Calculated properties

Q: What does r2SCAN give for Ni3PtB in Pm-3m, no. 221?
A: The ΔEf is 0.05 eV per atom.